Calculated properties

| crystal | space group | case | method | remark | result |
|---|---|---|---|---|---|
| Ag3Ni3HoBa5 | No. 26 | - | DFT-PBE | - | V/N 30.6 A^3/atom |
| Sn6C5Ge | No. 146 | - | DFT-PBEsol | doubtful: the gap is so narrow that the bands may be inverted | hole effective mass (harmonic mean over directions) 0.142 mₑ |
| Al3Ta2C4 | No. 194 | - | SevenNet-l3i5 (machine-learned potential) | - | GH 63.69 GPa; isotropic Young's modulus in the Voigt–Reuss–Hill (VRH) scheme 173.2 GPa; c11 327.5 GPa; c12 238.9 GPa; c13 123.6 GPa; c33 273.1 GPa |
| wolframite-type scandium tantalate | No. 13 | uniaxially strained by +3% along [001] | DFT-r2SCAN | - | V/N 11.9 A^3/atom |
| Ni4O5 | Cmcm | - | DFT-PBEsol | - | N(E) within ~0.4 eV of EF 0.745 states/eV per atom; DOS spin polarization near EF -2.06 %; maximum atom-resolved spin moment 0.503 μ_B |
| NbTiBa2O6 | No. 123 | - | DFT-PBE | - | V/N 13.6 A^3/atom |
| ZrHfBr8 | No. 3 | - | PBE+D3(BJ) | - | V/N 32.3 A^3/atom |
| Cu2La2SrO6 | No. 139 | uniaxially strained by -2% along [100] | SevenNet-l3i5 (machine-learned potential) | - | E(ε) − E(0) 3.283 meV atom⁻¹; uniaxial stress σ (positive in tension) -3.948 GPa |
| WTiK2O6 | No. 38 | - | DFT-PBEsol | - | ΔHf -2.44 eV/atom |
| Nb2O5 (niobium pentoxide) | No. 55 | - | DFT-r2SCAN | - | distance from Nb to its farthest first-shell neighbor 2.095 Å |
| Ni6CoMn | No. 123 | uniaxially strained by -2% along [001] | DFT-PBEsol | - | N(E) within ~0.2 eV of EF 1.198 states/eV per atom; DOS spin polarization near EF -60.11 %; maximum atom-resolved spin moment 3.226 μ_B; E(ε) − E(0) 2.252 meV atom⁻¹; uniaxial stress σ (positive in tension) -3.465 GPa |
| Zn2ScSbO6 | No. 225 | - | DFT-PBE | - | ΔHf -1.37 eV/atom |